Simulation summary

At the MACE-MPA-0 (machine-learned potential) level, Fe2CoNi4 (I4/mmm) shows a Hill-averaged shear modulus GH of 70.87 GPa, an aggregate Young's modulus Y (VRH) of 187.8 GPa, a c11 of 307.3 GPa, a c12 of 69.29 GPa, a c13 of 157.6 GPa and a c33 of 230.0 GPa. At the PET-MAD-S 1.6 (machine-learned potential) level, Y6PtZn5 (Cmmm) shows a Hill-averaged shear modulus GH of 33.34 GPa, an aggregate Young's modulus Y (VRH) of 86.06 GPa, a Poisson's ratio from the Hill-averaged bulk and shear moduli of 0.291, a longitudinal wave velocity of the polycrystalline aggregate of 4.155 km/s, a shear sound speed (polycrystalline) of 2.256 km/s and a θD from the mean sound velocity of 266.3 K. At the DFT (PBEsol) level, LaIn2BiSe4 (P2/m) shows a Hill-averaged shear modulus GH of 19.08 GPa, an aggregate Young's modulus Y (VRH) of 49.17 GPa, a Poisson's ratio from the Hill-averaged bulk and shear moduli of 0.288, a longitudinal wave velocity of the polycrystalline aggregate of 3.175 km/s, a shear sound speed (polycrystalline) of 1.731 km/s and a θD from the mean sound velocity of 186.8 K. According to PET-OMAD-S (machine-learned potential), Ti4MoWP4 (P4/m) has a Hill-averaged shear modulus GH of 100.4 GPa, an aggregate Young's modulus Y (VRH) of 253.8 GPa, a maximum zone-centre vibrational frequency of the computational cell of 389.4 cm-1, a Ti2WP2–Ti2MoP2 mixing energy (P4/mbm endmembers as reference) of -1.217 meV/atom, a Poisson's ratio from the Hill-averaged bulk and shear moduli of 0.264 and a longitudinal wave velocity of the polycrystalline aggregate of 6.594 km/s. According to PET-MAD-S 1.6 (machine-learned potential), Y3CuAl5 (P-62m) has a Hill-averaged shear modulus GH of 50.90 GPa, an aggregate Young's modulus Y (VRH) of 123.5 GPa, a c11 of 126.7 GPa, a c12 of 41.86 GPa, a c13 of 47.96 GPa and a c33 of 117.3 GPa. At the MACE-MPA-0 (machine-learned potential) level, ordered Zn0.25Hg0.75S0.5Se0.5 (C2) shows a Hill-averaged shear modulus GH of 15.84 GPa, an aggregate Young's modulus Y (VRH) of 42.72 GPa, a maximum zone-centre vibrational frequency of the computational cell of 252.1 cm-1, a Hg2SSe–Zn2SSe mixing energy (I-42d endmembers as reference) of 9.694 meV/atom, a Poisson's ratio from the Hill-averaged bulk and shear moduli of 0.348 and a longitudinal wave velocity of the polycrystalline aggregate of 3.156 km/s. According to HSE06 hybrid DFT, Cs2AuCuSeS (P1) has a Hill-averaged shear modulus GH of 5.70 GPa, an aggregate Young's modulus Y (VRH) of 15.06 GPa, a Poisson's ratio from the Hill-averaged bulk and shear moduli of 0.321, a longitudinal wave velocity of the polycrystalline aggregate of 2.159 km/s, a shear sound speed (polycrystalline) of 1.110 km/s and a θD from the mean sound velocity of 110.0 K. According to SevenNet-0 (machine-learned potential), Co2Pd2Ni5 (C2/m) has a Hill-averaged shear modulus GH of 62.32 GPa, an aggregate Young's modulus Y (VRH) of 170.4 GPa, a maximum zone-centre vibrational frequency of the computational cell of 266.6 cm-1, a Poisson's ratio from the Hill-averaged bulk and shear moduli of 0.367, a longitudinal wave velocity of the polycrystalline aggregate of 5.551 km/s and a shear sound speed (polycrystalline) of 2.543 km/s.